Si–N bond cleavage in the silicon nitride cluster model Si(NH2)(OH)2-NH2 by F⁻ with NH4⁺ in aqueous solution, 3 further explicit waters, etchant at 1 mol/L, its parts already together, an alternative to the lowest path found, associative path by DLPNO-CCSD(T)/CBS//B3LYP-D4 plus ωB97M-V/SMD solvation (remark: this method missed its lab check; ωB97M-V's Si-N barriers are far below those from measured etch rates) → Gibbs free energy barrier at 25 °C (largest rise from the reactants or any preceding minimum) 56.2 kJ/mol
Ge-Ge bond oxidation by aqueous H2O2 in wet etching of germanium (modeled as a Ge(GeH3)2(OH)-GeH3 cluster), 3 further explicit waters, etchant at 1 mol/L, an alternative to the lowest path found, multistep oxidation by ωB97M-V/SMD//B3LYP-D4 (remark: this method missed its lab check; ωB97M-V's barriers for Ge and SiGe are far above those from measured etch rates) → Gibbs free energy barrier at 25 °C (largest rise from the reactants or any preceding minimum) 159.1 kJ/mol